Computed values

Calculations on NaNbS3 [Amm2] with DFT-r2SCAN yield a cell volume per atom of 23.7 Å3/atom.